r2SCAN+rVV10 run on magnesium-doped wurtzite ZnO (33.3% of cation sites), (0001) film at +2% biaxial strain, one quasi-random Zn32Mg16O48 cell (remark: not checked against measurements) finished: c-axis longitudinal acoustic velocity with piezoelectric stiffening = 6.36 km s⁻¹
rev-vdW-DF2 run on gaseous Ga2(OSiMe3)2Cl4 in the saturated vapor over solid Ga2(OSiMe3)2Cl4, molecular crystal, space group P21/c, 2 formula units per primitive cell, hypothetical packing copied from the Al analogue (remark: this method missed its lab check on differences between like compounds; melting and decomposition are ignored; this method overstates metal-organics' vapor pressures, on average over tenfold; this functional's sublimation energies depend on the pseudopotentials) finished: mole fraction x at the 1 Torr vapor-pressure temperature = 1
harmonic transition-state theory on RPBE//rev-vdW-DF2 run on H-transfer step from adsorbed CH3C(CH3)O to the Cu(111) surface, CH3C(CH3)O* → CH3C(CH2)O* + H* (remark: the reactant is unbound in this method, so this means little) finished: base-10 logarithm of the forward reaction rate constant in s⁻¹ at 200 °C = -0.8, base-10 logarithm of the forward reaction rate constant in s⁻¹ at 300 °C = 1.4, base-10 logarithm of the forward reaction rate constant in s⁻¹ at 400 °C = 3.0
DLPNO-CCSD(T)/CBS//B3LYP-D4 plus ωB97M-V/SMD solvation run on conversion of HOCl and Si(OH)2(GeH3)2 to HCl and Si(OH)2(GeH3)(OGeH3) in an aqueous medium, undissociated molecules at 1 mol/L in pure water, no explicit solvent (remark: checked against only a few measurements) finished: free energy of reaction ΔGr (T = 25 °C) = -386.3 kJ mol⁻¹
DFT-PBEsol run on polar orthorhombic (Pca21) Hf0.5Zr0.5O2 with Sc on 6.25% of the cation sites and compensating vacancies on 1.56% of the O sites, (111) film at -3% biaxial strain, one quasi-random Hf15Zr15Sc2O63 cell, uniform polarization reversal with the polar and spacer layers swapping roles (remark: the same calculation in r2SCAN+rVV10 missed its lab check; real films switch at far lower fields) finished: ideal coercive field from the steepest point of the switching energy profile, forward = 9.7 MV/cm, backward-switching intrinsic Ec, from the steepest gradient of the energy–polarization path = 7.3 MV/cm
DFT-r2SCAN run on wurtzite aluminum nitride, diffusion of interstitial oxygen, path: the lowest for long-range travel within one plane, charge -2 (remark: not checked against measurements) finished: E_mig = 1.17 eV, migration volume ΔVm = ∂Em/∂P = 2.5 Å^3, ∂Em/∂ε_biax in the (001) plane, tensile strain positive = -74 meV/%, (∂Em/∂ε)_min over orientations, uniaxial stress along [100], tension positive = -81 meV/%, highest change in migration barrier per unit tensile strain over all orientations, uniaxial stress along [100] = 27 meV/%
r2SCAN+rVV10 run on Si(100)-(2×1), with one H on each dimer atom, etch step (*Si)SiF3 + HF(g) → *SiH + SiF4(g) (HF breaking the last Si-Si back bond; once the site has reacted with 2 HF), 1.18 nm² cell finished: Si-F separation at the saddle point (bond formed in the reaction) = 1.92 Å, Si-H separation at the saddle point (bond formed in the reaction) = 1.83 Å, F-H separation at the saddle point (bond broken in the reaction) = 1.18 Å, Si–Si distance at the saddle point, bond broken by the reaction = 2.62 Å, lower bound on the imaginary frequency of the first-order saddle point = 986 cm⁻¹
DFT-HSE06 run on V_O near the interfaces of a HfO2/SiO2 bilayer on Si(110), 1.6 Å into the amorphous SiO2 from interface 2, the first interface of SiO2 with HfO2, at a site bonded to 2 Si (remark: one site in one model; a metastable level; not converged with the cell's size; this method missed its lab check; includes rebonding) finished: 1D configuration coordinate offset ΔQ, charge states +2/+1 = 15.6 amu^½ Å
DFT-r2SCAN run on low-density a-InGaZnO4 (ρ = 5.53 g/cm³), In atom (bonded to 5 O; 3.08 Å from the defect) at an O vacancy (charge +2; the missing O was bonded to 3 In and 1 Ga; nearest metals Ga at 2.1 Å, In at 2.4 Å, In at 2.4 Å, In at 2.6 Å and In at 3.1 Å) (remark: such values missed their lab check, which had only other elements; a learned potential made the glass) finished: indium-115 quadrupolar coupling C_Q = -214 MHz, electric field gradient asymmetry parameter = 0.03
ωB97M-V//r2SCAN+rVV10 run on amorphous SiO2 with 4.1 OH per 100 Å² of surface, MoO2Cl2 adsorbed on a full inhibitor layer of 1,3-diisopropylimidazol-2-ylidene (bound by IiPr + H* → C9H17N2*; 0.7 per nm²), 1.45 nm² cell (remark: not checked against measurements; one patch of a glass that a learned potential made; the slab has a lower form) finished: molecular E_ads, negative for exothermic adsorption = -1.73 eV
DFT (LDA) run on Mg,O-codoped wurtzite AlN with 2.08% of the cation sites occupied by Mg and 2.08% of the anion sites by O, stress-free, one quasi-random Al47MgN47O cell, uniform polarization reversal through the layered hexagonal structure finished: spontaneous polarisation along c, taken as half the switched charge = 134.3 μC/cm2
LAK on r2SCAN geometries run on amorphous In-Ga-Zn oxide (In:Ga:Zn = 1:4:1), In atom (neighbours O at 2.05, 2.11, 2.15, 2.19 and 2.20 Å; nearest metal Ga at 2.81 Å; 2.18 Å from the defect) at an O vacancy (charge +1; the missing O was bonded to 1 In and 2 Ga; nearest metals Ga at 1.7 Å, In at 2.2 Å, Ga at 2.7 Å, In at 3.4 Å and Ga at 3.4 Å) (remark: not checked against measurements; a learned potential made the glass; the isotropic part lacks core polarization; this form is never the stable one in HSE06) finished: isotropic ¹¹⁵In HFCC = 545 MHz, smallest-magnitude principal value of the ¹¹⁵In hyperfine tensor = 518 MHz, intermediate-magnitude principal value of the ¹¹⁵In hyperfine tensor = 523 MHz, ¹¹⁵In hyperfine coupling tensor principal component (largest in magnitude) = 595 MHz
scalar-relativistic r2SCAN run on isolated neutral As–Ir atom pair, lowest electronic state found, relative to the separate atoms (remark: not checked against measurements; lacks spin-orbit coupling, which matters here) finished: potential energy of interaction with the atoms 1.6 Å apart = 5.936 eV, potential energy of interaction with the atoms 1.8 Å apart = -1.492 eV, potential energy of interaction with the atoms 2 Å apart = -3.631 eV
DFT-HSE06 run on monoclinic hafnium oxide [P21/c], bromine-on-oxygen substitution, on the O site with 3 Hf neighbours at a mean 2.08 Å, net spin 1 μB at charge +4 and 0 μB at charge +3 (remark: it has rearranged away from the named sites; one charge is never the lowest (negative U); such values missed their lab check) finished: effective vibrational quantum ħΩ at charge +4 along the generalized coordinate Q between charge states +4 and +3 = 23 meV, reorganisation energy λ for q = +3, starting at the q = +4 equilibrium geometry = 1.23 eV, electron–phonon coupling strength (Huang–Rhys factor) in charge state +3, from the geometry of charge state +4 = 41, effective vibrational quantum ħΩ at charge +3 along the generalized coordinate Q between charge states +4 and +3 = 25 meV, PL band width W(0 K) for electron capture by the +4 state = 0.52 eV
harmonic transition-state theory on optB88-vdW//rev-vdW-DF2 run on O-transfer step from adsorbed MoOF to the Mo(110) surface, MoOF* → MoF* + O* (remark: the same calculation in rev-vdW-DF2 missed its lab check on barriers) finished: base-10 logarithm of the forward reaction rate constant in s⁻¹ at 200 °C = 5.8, base-10 logarithm of the forward reaction rate constant in s⁻¹ at 300 °C = 7.0, base-10 logarithm of the forward reaction rate constant in s⁻¹ at 400 °C = 7.9, log10 of the reverse rate coefficient in s⁻¹ per surface site at 300 °C, for unit coverages of the reacting species = 5.8
LAK on r2SCAN geometries run on In-Ga-O in the amorphous phase (In:Ga at. ratio 1:5), O atom (neighbours Ga at 1.85 Å (which has 4 O), Ga at 1.94 Å (6 O), Ga at 1.96 Å (5 O); 3.19 Å from the defect) at an O vacancy holding one H (charge +1; as H on metal; the missing O was bonded to 1 In and 3 Ga; nearest metals Ga at 2.0 Å, In at 2.3 Å, Ga at 2.4 Å, Ga at 2.9 Å and In at 3.6 Å) (remark: such values missed their lab check; a learned potential made the glass; the sign means little, as η is near 1) finished: nuclear quadrupole coupling constant C_Q of ¹⁷O = 4.14 MHz, electric field gradient asymmetry parameter = 0.95